At the r2SCAN ΔSCF on r2SCAN+rVV10 geometries level, a Cl atom (bonded to 3 Co of the surface; one of 2 alike) of reacted WCl6 (split into Cl4W (on Co) and 2 × Cl (on Co)) on bare Co(0001) surface (θ = 1.19 nm⁻²) (remark: its lab check passed, but had no case like this; other products may be lower) shows a Cl 2p3/2 binding energy (referenced to the Fermi level, calibrated to one measured line) of 198.56 eV.

According to r2SCAN+rVV10, polar orthorhombic (Pca21) Hf0.5Zr0.5O2 with N on 3.12% of the anion sites and F on 3.12% of the anion sites (unstressed, disorder represented by a single Hf16Zr16O60N2F2 quasirandom cell) has an average volume per cation of 33.65 Å^3 and an average polar distortion amplitude per anion, measured from the fluorite positions of 0.281 Å.

According to PBEsol on HSE06 geometries, a molybdenum atom occupying a gallium lattice site (MoGa) in beta-gallia (No. 12) (charge +1, spin 1, on the Ga site with 6 O at a mean 2.00 Å, about C1 symmetry, nucleus: Ga with 4 O at 1.82 to 1.87 Å, 3.4 Å from the atom with the most spin) (remark: the sign means little, as η is near 1) has an e²qQ/h for ⁶⁹Ga of -22.2 MHz.

According to r2SCAN+rVV10, vacancy-compensated Lu-doped Pca2₁ ZrO2, Lu on 6.25% of cation sites and vacancies on 1.56% of O sites (ε = -2% (biaxial), (001) film, Zr30Lu2O63 SQS supercell, uniform P reversal along the tetragonal-mediated path) (remark: this method missed its lab check; real films switch at far lower fields) has a forward intrinsic coercive field (maximum-slope estimate from the switching path) of 7.9 MV/cm and an intrinsic coercive field from max. dE/dP along the path, backward switching of 7.3 MV/cm.

At the HSE06-D3(BJ)//r2SCAN+rVV10 with a ωB97M-V cluster correction level, the etch step (*O)2SiF2 + HCl(g) + H2O(g) → (*O)SiClF2 + *OH + H2O(g) (HCl breaking the Si-O back bond, with H2O as the proton's relay) on hydroxylated α-quartz SiO2(0001) (9.7 geminal silanols/nm²) (1.44 nm² surface cell) (remark: not checked against measurements; a proton is already shared or passed in the adsorbed state) shows a co-adsorption energy of the two reactant molecules (negative if bound) of -1.04 eV.

At the r2SCAN on HSE06 geometries level, the silicon-niobium pair (SiZr–NbZr) in monoclinic zirconium oxide (defect charge 0, electron spin 1/2, point symmetry ~C1) shows a net unpaired spin on all niobium atoms combined of 0.71 electrons, a net unpaired spin on all oxygen atoms combined of 0.20 electrons, a net unpaired spin on all silicon atoms combined of 0.00 electrons and a net unpaired spin on all zirconium atoms combined of 0.09 electrons.

At the r²SCAN level, Ti on Hf's site next to interstitial N in monoclinic HfO2 (P21/c) (net spin 0 μB at charge +3 and 1 μB at charge +2, in a metastable form at charge +3) (remark: the host also self-traps holes; such barriers missed their lab check, and real ones can be far lower) shows a classical hole-capture energy barrier from the crossing of the configuration-coordinate curves, initial charge +2 of 0.09 eV and an Eb (Marcus), hole capture, q = +2 of 0.09 eV.

According to r²SCAN, the sulfur-fluorine pair (SN–FN) in gallium(III) nitride (total spin moment of 1 μB in the +2 charge state and 0 μB in the +1 charge state) (remark: one charge is never the lowest (negative U); the pair isn't bound at some charges; such energies were too low in their lab check) has a vertical transition energy for radiative electron capture, initial charge state +2 of 0.34 eV, a vertical absorption energy for exciting an electron from the defect at charge +1 to the conduction band of 2.27 eV, a vertical emission energy for recombination of a valence band hole with the defect in charge state +1 of 0.09 eV and a vertical photoionization energy for hole emission from charge state +2 of 2.03 eV.

At the r²SCAN level, an O atom (bonded to 4 In; 3.18 Å from the defect) at an O vacancy holding one H (charge +1; as H on metal; the missing O was bonded to 3 In; nearest metals In at 2.2 Å, In at 2.5 Å, In at 2.6 Å, In at 2.8 Å and Ga at 3.0 Å) in amorphous In-Ga-O with In:Ga = 3:1 (remark: such values missed their lab check; a learned potential made the glass) shows a C_Q (e²qQ/h) of ¹⁷O of 3.94 MHz and a η (EFG) of 0.41.

According to rev-vdW-DF2 on r2SCAN+rVV10 geometries, Ga adatom on a free-standing h-BN monolayer with a 21.8° 5-7 grain boundary with N-N bonds (remark: not checked against measurements) has an Eb(top→bottom) through the sheet, referenced to the landing site of 2.57 eV and a through-layer migration barrier for an atom landing on the lower face, relative to its landing site of 2.57 eV.

At the r2SCAN on HSE06 geometries level, La on Zr's site next to interstitial H in HfZrO4 (Pc) (polar orthorhombic phase, Hf and Zr in alternate (001) planes, charge +1, spin 1/2, about C1 symmetry, nucleus: O with 1 O at 2.07 Å, 1 Hf at 2.08 Å, 1 Zr at 2.12 Å and 1 La at 2.31 Å, with the most spin) (remark: a lower, rearranged state exists) shows a nuclear quadrupole coupling constant of ¹⁷O of -7.97 MHz and a net spin within the atom's Voronoi cell of 0.487 electrons.

According to ωB97M-V//ωB97X-D3(BJ), the gas-phase ion-pair formation e⁻ + W(NtBu)(NMe2)2 → W(NtBu)(NMe2)⁻ + NMe2⁺ (rearranged) + e⁻ (remark: not checked against measurements; a ground state's spin is unsure) has a thermodynamic energy threshold E_thr at 0 K of 8.65 eV.

According to r²SCAN, vanadium (V, which isn't a vacancy) on Si's site in Si2N2O (Cmc21) (in its lowest form at each charge) (remark: the supercell may bias an open shell's anisotropy; not checked against measurements) has a minimum eigenvalue of the elastic dipole tensor P(q = -1), electron chemical potential at the VBM (positive for a defect that expands the host) of 6.8 eV, a middle eigenvalue of the elastic dipole tensor, charge state -1, EF at the valence band maximum (positive for lattice expansion) of 11.1 eV and a highest principal component of the elastic dipole tensor, P_max (charge state -1, Fermi level at the valence band maximum, positive for expansion of the host) of 15.2 eV.

At the optB86b-vdW on r2SCAN geometries level, a hafnium atom occupying a titanium lattice site (HfTi) in titanium diboride (No. 191) (Δμi ≤ 0 and vacancy E_f ≥ 0 as the only bounds on the rich limits, no limits from other compounds) (remark: not checked against measurements; may not be converged with the cell's size) shows a solution energy of Hf under Ti-rich conditions, relative to bulk Hf of 0.51 eV and a solution energy of Hf under B-rich conditions, relative to bulk Hf of -2.78 eV.

According to HSE, the vacancy-scandium pair (VC–ScSi) in 4H-carborundum (4H polytype, charge -2, spin 1/2, on the hexagonal site of C and the quasi-cubic site of Si, about Cs symmetry, nucleus: Si with 4 C at 1.87 to 1.89 Å, 5.83 Å from the atom with the most spin, mean of 2 alike) has a net spin within the atom's Voronoi cell of 0.003 electrons, an atomic s spin population ρs (PAW sphere) of 0.001 electrons and a p-projected spin magnetization within the atom's PAW sphere of 0.001 electrons.

According to r²SCAN, the vacancy-nitrogen pair (VO–NO) in rhombohedral perovskite lanthanum aluminum oxide (ground-state configuration in each charge state) (remark: rough, as the host's stress is far from linear; the supercell may bias an open shell's anisotropy; not checked against measurements) has a lowest principal value of the force dipole tensor at defect charge q = 0 (positive when it dilates the crystal) of -2.6 eV, an intermediate principal elastic dipole component, charge 0 (sign convention: positive = expansive) of 2.7 eV and a largest eigenvalue of the defect force-dipole tensor at charge 0 (positive when the defect expands the lattice) of 4.6 eV.

According to LC-ωPBE-D3(BJ)/SMD//B3LYP-D4, Ti–O bond scission in aqueous Ti(OH)3-OTi(OH)3, a molecular model of TiO2, by H2O with the aid of NH3 (extra explicit H2O: 3, etchant: 1 mol/L, reaction type: hydrolysis) (remark: this method missed its lab check; includes the metal's uptake of water; the metal may hold too few waters; forms with a further bridge, which can be much lower, were left out) has an activation free energy ΔG‡ for breaking the Ti-O bond at 25 °C (referenced to infinitely separated reactants) of 26.8 kJ/mol.

At the ωB97M-V//ωB97X-D3(BJ) level, the protonolysis reaction NbI5 + HN(CH3)2 → Nb(N(CH3)2)I4 + HI in the gas phase (remark: this method missed its lab check on transition metals' reaction enthalpies) shows a reaction enthalpy ΔHr (298 K) of -27.2 kJ/mol, a Gibbs free energy of the products relative to the reactants at 100 °C and 1 bar of -24.1 kJ/mol, a Gibbs free energy of the products relative to the reactants at 200 °C and 1 bar of -23.2 kJ/mol, a Gibbs free energy of the products relative to the reactants at 300 °C and 1 bar of -22.4 kJ/mol and a Gibbs free energy of the products relative to the reactants at 400 °C and 1 bar of -21.7 kJ/mol.

At the ωB97M-V//r2SCAN+rVV10 level, hexafluoroacetylacetone (enol) adsorbed on bare In0.5Ga0.5As(110) (coverage 0.69 per nm², intact) (remark: the same calculation in r2SCAN+rVV10 missed its lab check; the alloy is an ordered stand-in) shows a binding energy to the surface (negative if bound) of -1.21 eV.

At the r²SCAN level, an O atom (bonded to 1 In and 2 Ga; 3.89 Å from the defect) at interstitial H (charge +1; as a hydroxyl; nearest metals Zn at 2.2 Å, Zn at 2.6 Å, Ga at 2.7 Å, Ga at 2.8 Å and In at 2.9 Å) in a-In–Ga–Zn–O with cation ratio In:Ga:Zn = 1:2:1 (remark: not checked against measurements; a learned potential made the glass; without the cell's charged background, about 0.2 eV higher per unit of positive charge; with the core hole its sign may differ) shows an initial-state chemical shift of the O 1s binding energy from its mean in the defect-free film of 0.35 eV and an initial-state oxygen 1s core-electron binding energy minus that of the same atom without the defect of 0.06 eV.

At the HSE level, an interstitial Ge defect in the near-interface region of a HfO2/SiO2/Si0.75Ge0.25(001) stack with the Si0.75Ge0.25 strained to match Si (0.3 Å into the Si0.75Ge0.25 from interface 4, the lower (001) face of Si0.75Ge0.25 against SiO2, bonded to 3 Ge + 2 Si at charge +2, bonded to 1 Ge + 1 H + 1 Si at charge -1) (remark: one site in one model; one charge is only metastable; the defect moves or rebonds away from this site; this method missed its lab check) shows a +2/0 trap level above the Si0.75Ge0.25 valence band edge of -0.23 eV, a thermodynamic transition level (+2/0), energy below the conduction band edge of Si0.75Ge0.25 of 1.14 eV, a (+2/0) charge transition level above the a-HfO2 VBM of 3.28 eV, a depth of the (+2/0) defect level below the conduction band edge of amorphous HfO2 of 2.28 eV, a (+2/0) charge transition level above the a-SiO2 VBM of 3.84 eV and a depth of the (+2/0) defect level below the conduction band edge of amorphous SiO2 of 3.63 eV.

At the rev-vdW-DF2 level, MoF6* → MoF5* + F* on I-precovered, Si-terminated tetragonal MoSi2(112) (4.8 I/nm²) (surface cell area 1.24 nm²) (remark: this method missed its lab check on clean surfaces' barriers; the surface itself rearranges; the layer rearranges into a higher form than its reference, and a lower one may exist; a ligand has nearly left the adsorbed molecule) shows an ETS − EIS, with the adsorbed reactant as initial state of 0.25 eV.

According to rev-vdW-DF2, the reaction NiCp(NO)* + O* → Ni(NO)* + cyclo[CH(O)CHCHCHCH]* on Ni(111) (remark: this method missed its lab check; the barrier may be too low, as DFT didn't follow the whole path; only an estimate, as no saddle converged) has an ETS − EIS, with the reactants adsorbed separately as the initial state of 2.13 eV.

At the r2SCAN+rVV10 level, the band of the rock of CH3 bonded to C (mixed with the bend of CH bonded to two C and N; C-C stretch of CH3 bonded to C; the 2nd highest in wavenumber of 8 such; 4 modes per cell) at the reacting site after the step SiH3(NiPr2) → SiH3* + NiPr2* on pristine Mo(110) (cell area 1.1 nm²) (remark: the product may have lower forms) shows a relative contribution of the named vibration to the band of 53 %.